{"compound": "gas-phase DEA reaction SeH(CF3) + e⁻ → Se(CF3) + H⁻", "method": "B2GP-PLYP-D3(BJ)//ωB97X-D3(BJ)", "remark": "not checked against measurements", "minimum energy thermochemically required for the reaction at 0 K [eV]": 2.69}
{"compound": "HfCl(OH)2 → HfCl(OH) + OH (gas phase)", "method": "PBE0-D3(BJ)//ωB97X-D3(BJ)", "remark": "not checked against measurements; the spin-orbit correction may lower a closed shell slightly too much", "bond dissociation energy (BDE) at 0 K [eV]": 5.63}
{"compound": "reaction 2 IrCp(CO)2(g) + 11 AlH3(N(CH3)3)(g) → Ir2Al9(s) + 2 AlCp(g) + 11 N(CH3)3(g) + 4 CO(g) + 33/2 H2(g)", "method": "r²SCAN+rVV10//rev-vdW-DF2", "remark": "this method missed its lab check, putting depositions too far uphill", "electronic contribution to the reaction energy [eV]": -0.97, "reaction free energy at 200 °C with each gas at 1 bar [eV]": -13.85, "reaction free energy at 300 °C with each gas at 1 bar [eV]": -16.32, "reaction free energy at 400 °C with each gas at 1 bar [eV]": -18.82}
{"compound": "O site occupied by N in a stack of amorphous HfO2 between two TiN(001) contacts with an extra 5.2 O per nm²", "system": "2.1 angstrom from the electrode's outer atomic plane at interface no. 1, bonding partners 1 Hf and 1 Ti, 8.6×10¹³ per square centimetre", "method": "DFT-PBEsol", "remark": "one site in one model", "Bader charge transfer from defect to electrode, in electrons gained by the electrode": -0.08, "nitrogen Bader charge [e]": -1.33}
{"compound": "gas-phase dissociative ionization e⁻ + ZnEtI → ZnEt⁺ + I + 2 e⁻", "method": "PBE0-D3(BJ)//ωB97X-D3(BJ)", "remark": "not checked against measurements", "minimum energy thermochemically required for the reaction at 0 K [eV]": 10.40}
{"compound": "amorphous InGaZnO4 (cooled at 3 K/ps)", "system": "O atom (bonded to 1 Ga and 2 Zn; to 1 Ga and 3 Zn without the defect; 1.88 Å from the defect) at interstitial H (charge -1; as a hydroxyl; nearest metals Ga at 2.4 Å, In at 2.5 Å, Zn at 2.6 Å, In at 2.6 Å and Ga at 3.5 Å)", "method": "HSE06 on r²SCAN geometries", "remark": "such values missed their lab check; a learned potential made the glass; metals trap two of the electrons, and in HSE06 such forms are almost never as stable as charge +1; includes a lasting rearrangement of the glass", "¹⁷O quadrupolar coupling constant C_Q [MHz]": -5.08}
{"compound": "gas-phase reaction cyclo[C(CH2)CHCHCHCH] → cyclo[C(CH)CHCHCHCH] + H", "method": "a collision-limit estimate on ωB97M(2)//PBE0-D3(BJ) with Lindemann falloff", "remark": "not checked against measurements", "log10(k_max / s⁻¹) at 300 °C in 100 Pa N2, with k_max an upper bound on the rate constant": -25.7}
{"compound": "phosphosilicate glass with one P to eight Si (modelled as Si32P4O74)", "system": "one Xe atom, at one cell's bottleneck, in a ring of 8 Si and 8 O atoms, centred 1.81 Å from the nearest atom of the undisturbed glass, closest contact Xe to O 2.74 Å", "method": "r²SCAN+rVV10", "remark": "not checked against measurements; the glass is a bond-switching model", "activation energy for permeation, from the gas phase to the top of the easiest path through the glass [eV]": 2.65, "bottleneck energy of the easiest diffusion path through the glass, relative to the most stable site [eV]": 2.84, "ZPE correction to the activation energy of permeation [eV]": 0.02}
{"compound": "α-quartz O2Si", "space_group": "P3221", "system": "Si-site As, total spin moment of 1 μB in the 0 charge state and 0 μB in the -1 charge state", "method": "HISS", "remark": "one charge is never the lowest (negative U); such values missed their lab check", "vertical emission energy for radiative electron capture at charge state 0 [eV]": 1.90, "vertical excitation energy from the defect level to the CBM, initial charge state -1 [eV]": 5.60, "vertical emission energy for radiative hole capture at charge state -1 [eV]": 3.38, "Franck-Condon photoionization energy for hole release from charge 0 [eV]": 7.08}
{"compound": "freestanding (111)-oriented HfO2 thin film 5 cation layers thick, cut from the ferroelectric orthorhombic Pca2_1 phase", "system": "polar c axis, 2 NH substituting for O per face in a 45 Å² surface cell", "method": "LDA on r²SCAN+rVV10 geometries", "remark": "not checked against measurements; includes the effect of the field from its faces' net charge", "excess energy normalised to surface area, averaged over both sides, taking the crystal and free NH3 and H2O at 0 K as zero [J/m2]": 2.266, "E − E_ref (ref.: bulk monoclinic P21/c with isolated NH3 and H2O at 0 K) [meV per cation]": 683.8, "energy per O-to-NH exchange on the clean film by reaction with NH3 and loss of H2O (products minus reactants) [eV]": 0.837}
{"compound": "monoclinic ZrO2", "space_group": "P21/c", "system": "Ge on Zr's site, charge +1, spin 1/2, about C1 symmetry", "method": "PBEsol on HSE06 geometries", "total spin-up minus spin-down population of the Ge atoms [electrons]": 0.00, "total spin-up minus spin-down population of the O atoms [electrons]": 1.03, "total spin-up minus spin-down population of the Zr atoms [electrons]": -0.03}
{"compound": "B_Se in free-standing monolayer 2H-WSe2", "method": "hybrid DFT (HSE06)", "remark": "a lower bound, as the guest's own compounds aren't counted; not checked against measurements", "formation enthalpy of the neutral defect, ΔHf(q = 0), W-rich, B chemical potential set by α-B [eV]": 2.57, "formation enthalpy of the neutral defect, ΔHf(q = 0), Se-rich, B chemical potential set by α-B [eV]": 3.54}
{"compound": "polar orthorhombic (Pca21) ZrO2 with Mg on 3.12% of the cation sites and compensating vacancies on 1.56% of the O sites", "system": "(001) film at -1% biaxial strain, one quasi-random Zr31MgO63 cell, single domain, axis 1 the long one and 3 along the polarization as counted from fluorite", "method": "DFT (LDA)", "remark": "not checked against measurements", "33 component of the piezoelectric stress tensor e [C/m2]": -1.30, "31 component of the piezoelectric stress tensor e [C/m2]": -0.53, "32 component of the piezoelectric stress tensor e [C/m2]": -1.70, "15 component of the piezoelectric stress tensor e [C/m2]": -0.05, "24 component of the piezoelectric stress tensor e [C/m2]": 0.86}
{"compound": "wurtzite GaN with In on 16.7% of the cation sites", "system": "(0001) film at +2% biaxial strain, one quasi-random Ga40In8N48 cell", "method": "DFT (LDA)", "remark": "not checked against measurements", "longitudinal sound velocity v33^D [km/s]": 7.35}
{"compound": "reactant complex of the gas-phase abstraction Ru(cymene)(tmm) + OH → Ru(cyclo[C(CH(CH2)(CH3))CHCHC(CH3)CHCH])(tmm) + H2O", "system": "doublet; cymene: p-cymene, tmm: trimethylenemethane", "method": "ωB97X-D3(BJ)", "interatomic distance R(C-H) for the bond cleaved during the reaction [Å]": 1.10, "Mayer bond order of the C–H bond broken in the reaction": 0.96, "separation of the oxygen and hydrogen atoms between which the reaction forms a bond [Å]": 2.84, "MBO(O–H) for the bond formed during the reaction": 0.00}
{"compound": "BaSi", "space_group": "Cmcm", "system": "r2SCAN structure, axes c < a < b", "method": "r²SCAN + Boltzmann transport with a constant mean free path", "remark": "not checked against measurements", "Δρ⊥/ρ0 (orbital, averaged over three axes, Bλ = 100 T·nm) [%]": 2.3, "Δρ⊥/ρ0 (orbital, averaged over three axes, Bλ = 1000 T·nm) [%]": 110, "orbital LMR at B × MFP = 100 T nm (mean of three axes) [%]": 0.31, "orbital LMR at B × MFP = 1000 T nm (mean of three axes) [%]": 4.2}
{"compound": "BI3/Mo(110) adsorption system", "method": "rev-vdW-DF2", "remark": "some starts fell apart, so it may be short-lived", "ΔZPE_ads [eV]": 0, "Bader charge on the adsorbate (net) [e]": -0.27, "change in work function due to adsorption of one adsorbate per 1.12 nm² [eV]": -0.67, "harmonic ν_max of the adsorbate [1/cm]": 664}
{"compound": "gaseous Mo(NtBu)", "system": "name: (tert-butylimido)molybdenum", "method": "ωB97M-V without VV10//ωB97X-D3(BJ)", "remark": "not checked against measurements; a ground state's spin is unsure", "average static electronic dipole polarizability [Å^3]": 24.5}
{"compound": "intermediate of the gas-phase ligand exchange Pt(acac)2 + SiH2Cl2 → Pt(acac)Cl + SiH2ClOC(CH3)(CHC(CH3)(O))", "system": "singlet, with both the old and the new bonds; acac: acetylacetonate", "method": "r²SCAN-D4//ωB97X-D3(BJ)", "remark": "not checked against measurements", "enthalpy at 298 K with respect to the infinitely separated reactants [kJ/mol]": 47.2}
{"compound": "Pca2_1 ZrO2:(Y,Ti) with 6.25% Y and 3.12% Ti on the cation sublattice and 1.56% charge-compensating V_O on the O sublattice", "system": "zero pressure, single Zr29Y2TiO63 SQS realization, uniform (no nucleation or domain walls) switching via Pbcm with through-plane O displacement past the cations", "method": "r²SCAN+rVV10", "mean anion–cation relative displacement [Å]": 0.721, "effective anion charge averaged over the switching path [e]": -2.02}
{"compound": "isolated system of one neutral neon atom and one neutral gallium atom", "system": "most stable electronic state found", "method": "scalar-relativistic r²SCAN", "HOMO level at 0.15 Å separation [eV]": -2.09, "HOMO level at 0.2 Å separation [eV]": -2.48, "HOMO level at 0.25 Å separation [eV]": -2.76, "HOMO level at 0.3 Å separation [eV]": -2.01, "HOMO level at 0.35 Å separation [eV]": -2.21, "HOMO level at 0.4 Å separation [eV]": -2.69}
{"compound": "B2H6/graphene (freestanding)", "system": "non-dissociative adsorption, θ = 0.77 nm⁻²", "method": "r²SCAN+rVV10", "Bader charge on the adsorbate (net, positive for electron loss) [e]": -0.01, "ΔWF on adsorption [eV]": 0.04}
{"compound": "alpha-Al2O3", "space_group": "R-3c", "system": "pair made of Al-site C and Al-site Ga, charge +1, atom: C with 3 O at 1.30 Å, part of the defect", "method": "DFT (r2SCAN)", "C Bader charge q (ground state) [e]": 2.35}
{"compound": "near-interfacial nitrogen vacancy in the Si3N4/Si(001) system", "system": "0.1 Å from interface 1 into the Si, bonded to 3 Si atoms", "method": "hybrid DFT (HSE06)", "remark": "one site in one model; shallow levels aren't counted", "stable charge state q for EF = EV (Si) [e]": 1, "charge state of lowest formation energy at the Si conduction band minimum [e]": -1}